DFT results

HSE run on ZnGa2SiSb4 [I-42m] finished: theoretical minimum vertical gap between the valence and conduction bands = 1.12 eV
r²SCAN+rVV10 run on Na4TeI2 [I4/mmm, no. 139] finished: shear modulus μ = 7.8 GPa, elastic modulus = 20 GPa
strained cells' levels (r²SCAN, without spin-orbit coupling) run on NaAlBiSb3 [Pnma], temperature: 600, bands: hse06, carriers: electrons, doping: 19 finished: deformation potential constant E_1 for electrons = 3.3 eV
r²SCAN+rVV10 run on PbSi2O6 [C2/c] finished: theoretical bandgap energy = 2.1 eV
r²SCAN+U run on Na4NiO3 [P21/c] finished: net magnetization = 0.0 μ_B/atom
DD-r²SCANH with spin-orbit coupling run on FeRuSi4 (iron ruthenium silicide) [Cmce, no. 64] finished: DD-r2SCANH minimum direct gap minus fundamental gap = 0.22 eV
r²SCAN+U run on BaPbFeNbO6 [Aem2, no. 39] finished: ΔH_f = -2.5 eV atom⁻¹
r²SCAN+U run on Na4Li2Fe3(PO4)4 [P-1, no. 2] finished: ΔH_f = -2.4 eV atom⁻¹